Simulation summary

| crystal | space group | theory | incompressibility [GPa] |
|---|---|---|---|
| Be3ZnTe4 | P3m1, trigonal | r2SCAN | 56 |
| Ba3MgAu5 | Pnma | r2SCAN | 41 |
| Al3Hf2C4 | P6_3/mmc, hexagonal | r2SCAN | 207 |
| Co4LiP12 | Im-3, cubic | r2SCAN | 153 |
| BiV4O20As3 | P-4, tetragonal | r2SCAN+rVV10 | 51 |
| MoSnO4 | P2_13, cubic | r2SCAN+U+rVV10 | 28 |
| Se2S6 | Fddd, orthorhombic | r2SCAN+rVV10 | 12 |
| Ta2Si3N6 | R-3m | r2SCAN | 124 |
| In2Hf5B8 | P-6m2, hexagonal | r2SCAN | 181 |
| NiRhSnTe | P21/m | r2SCAN | 126 |
| HfCrMnO7 | P-3, trigonal | r2SCAN | 42 |
| InAs3O6 | P2_1, monoclinic | r2SCAN | 16 |
| ordered Ga0.25Al0.75P | P3m1, trigonal | r2SCAN | 89 |
| OsNiW2B2 | Pmn2_1, orthorhombic | r2SCAN | 348 |
| Ni7Mn4Si6 | Im-3m, cubic | r2SCAN | 152 |
| Zr2HfS | P4_2/n, tetragonal | r2SCAN | 128 |